First-principles data

Ni2Ru3Y (space group P6/mmm), using the YFe3Ni2 cell parameters / DFT (PBEsol) / computed bandgap energy: 0.0 eV
Al2Na2As3 (space group P21/c), +2.4% (010) biaxial strain, out-of-plane dimension fixed / HISS / computed bandgap energy: 2.1 eV
AuScBaTe3 (space group Cmcm), -2.4% (001) biaxial strain, out-of-plane dimension fixed / DFT (PBEsol) (remark: doubtful: the gap is so narrow that the bands may be crossed or inverted) / computed bandgap energy: 0.1 eV
Mg6CuGa2 (space group P-62m) / HISS / computed bandgap energy: 0.0 eV